r²SCAN ΔSCF on r²SCAN+rVV10 geometries run on AlN(0001) slab with a mixed top termination of 75% Al–OH and 25% Al–H2O, surface O atom (bonded to 2 H and Al; donating an H bond to Cl, donating an H bond to O; level with the adsorbate-free surface's top heavy atom) beside reacted HfCl4 (split into Cl3Hf (on O) and Cl (with no bond to the surface)), adsorbed at an areal density of 1.00/nm² (remark: its lab check passed, but had no case like this; the slab has an unscreened polarization field; the surface is metastable, as it has a lower form; the slab's own field lowers the top's lines by roughly 0.55 eV against the substrate's; other products may be lower) finished: core-level O 1s binding energy (from the vacuum level of the adsorbate-free surface, calibrated to one measured line) = 537.70 eV
HSE06 ΔSCF on r²SCAN+rVV10 geometries run on hydroxylated (1-102) surface of α-Al2O3 with OH coverages of 4.1 nm⁻² (terminal) and 4.1 nm⁻² (bridging), surface O atom (bonded to H and Al, and to Hf of the adsorbate; 0.1 Å above the adsorbate-free surface's top heavy atom; one of 2 alike) beside the adsorbed product of the step O-H* + HfCl4 → O-HfCl3* + HCl, adsorbed at an areal density of 0.82/nm² (remark: its lab check passed, but had no case like this; the product may have lower forms) finished: core-level O 1s binding energy (from the vacuum level of the adsorbate-free surface, calibrated to one measured line) = 537.17 eV, core-level O 1s binding-energy shift (relative to the substrate's own line) = 1.41 eV
HSE06 ΔSCF on r²SCAN+rVV10 geometries run on (101) surface of α-cristobalite SiO2 with a single-silanol density of 4.9 nm⁻², surface O atom (bonded to H and Si, and to Hf of the adsorbate; level with the adsorbate-free surface's top heavy atom) beside the adsorbed product of the step O-Hf(NEt2)3* + H2O → O-Hf(NEt2)2(OH)* + HNEt2 (earlier: Hf(NEt2)4 binds at O-H and loses NEt2 as HNEt2), adsorbed at an areal density of 0.61/nm² (remark: its lab check passed, but had no case like this; the product may have lower forms) finished: core-level O 1s binding energy (from the vacuum level of the adsorbate-free surface, calibrated to one measured line) = 538.84 eV, core-level O 1s binding-energy shift (relative to the substrate's own line) = 0.88 eV
HSE06 ΔSCF on r²SCAN+rVV10 geometries run on OH-terminated m-HfO2(-111) (terminal OH: 2.3 nm⁻², bridging OH: 2.3 nm⁻²), surface O atom (bonded to H and Hf, and to C of the adsorbate; 0.3 Å above the adsorbate-free surface's top heavy atom) beside intact adsorbed acetone, adsorbed at an areal density of 0.76/nm² (remark: its lab check passed, but had no case like this; a bond of the surface opens) finished: core-level O 1s binding energy (from the vacuum level of the adsorbate-free surface, calibrated to one measured line) = 538.13 eV, core-level O 1s binding-energy shift (relative to the substrate's own line) = 2.94 eV
RPBE ΔSCF on r²SCAN+rVV10 geometries run on bare RuAl (110) substrate, O atom (bonded to C and Si, and to Ru of the surface) of intact adsorbed SiMe3(OMe), adsorbed at an areal density of 1.00/nm² (remark: its lab check passed, but had no case like this; at best metastable, as a reacted form is lower) finished: core-level O 1s binding energy (from the Fermi level, calibrated to one measured line) = 532.62 eV
PBEsol ΔSCF on r²SCAN+rVV10 geometries run on bare NiSi(010), in the setting Pnma, whose b is the shortest axis, O atom (bonded to 2 O) of intact adsorbed O3, coverage 0.89 per nm² (remark: its lab check passed, but had no case like this; the thin slab distorts; the surface is metastable, as it has a lower form; at best metastable, as a reacted form is lower) finished: core-level O 1s binding energy (from the Fermi level, calibrated to one measured line) = 532.74 eV
PBEsol ΔSCF on r²SCAN+rVV10 geometries run on InGaZnO4 (amorphous, 6.9 surface OH per nm²), O atom (in H3OSi; bonded to H and Si; accepting an H bond from O, donating an H bond to O) of the adsorbed product of the step O-SiH3* + H2O → O-SiH2(OH)* + H2 (earlier: SiH3(NiPr2) binds at O-H and loses NiPr2 as HNiPr2), adsorbed at an areal density of 0.86/nm² (remark: its lab check passed, but had no case like this; one small patch, and a learned potential made the glass; the surface is metastable, as it has a lower form; the product may have lower forms) finished: core-level O 1s binding energy (from the vacuum level of the adsorbate-free surface, calibrated to one measured line) = 536.50 eV, core-level O 1s binding-energy shift (relative to the substrate's own line) = 1.86 eV
PBEsol ΔSCF on r²SCAN+rVV10 geometries run on OH- and H-passivated Si(100)-2×1 (one of each per dimer, OH lining one side of the row and H the other), surface O atom (bonded to 2 Si; accepting an H bond from O; 0.9 Å below the adsorbate-free surface's top heavy atom) beside reacted XeF2 (split into Xe (with no bond to the surface) and 2 × F (on Si)), adsorbed at an areal density of 0.85/nm² (remark: its lab check passed, but had no case like this; other products may be lower) finished: core-level O 1s binding energy (from the vacuum level of the adsorbate-free surface, calibrated to one measured line) = 535.96 eV
r²SCAN ΔSCF run on O-enriched TiN(001)/monoclinic ZrO2(010)/TiN(001) heterostructure (O excess of 5.5 nm⁻²), O atom (bonded to 4 Zr at 2.13 to 2.34 Å; 4.5 Å into the monoclinic ZrO2(010) from the electrode's outer plane) in a stack (remark: atoms' shifts narrowly missed their lab check; one small model of the interface; the oxide's binding energies are probably too high) finished: core-level O 1s binding energy (from the Fermi level, calibrated to one measured line) = 530.84 eV
r²SCAN ΔSCF on r²SCAN+rVV10 geometries run on bare TiN (100) substrate, O atom (in OH; bonded to H, and to Ti of the surface; donating an H bond to O) of reacted MeSO3H (split into CH3O2S (on Ti) and OH (on Ti)), adsorbed at an areal density of 0.86/nm² (remark: its lab check passed, but had no case like this; other products may be lower) finished: core-level O 1s binding energy (from the Fermi level, calibrated to one measured line) = 530.86 eV
PBEsol ΔSCF on r²SCAN+rVV10 geometries run on clean (0001) surface of ruthenium, O atom (bonded to S, and to Ru of the surface; one of 2 alike) of intact adsorbed MeSO3H, adsorbed at an areal density of 0.99/nm² (remark: its lab check passed, but had no case like this; at best metastable, as a reacted form is lower) finished: core-level O 1s binding energy (from the Fermi level, calibrated to one measured line) = 532.74 eV
RPBE ΔSCF on r²SCAN+rVV10 geometries run on gaseous trimethoxy(phenyl)silane (SiPh(OMe)3), O atom (bonded to C and Si; one of 3 alike), free molecule finished: core-level O 1s binding energy (from the vacuum level, calibrated to one measured line) = 537.69 eV, core-level O 1s binding-energy shift (relative to O bonded to 2 H in gaseous H2O) = -2.21 eV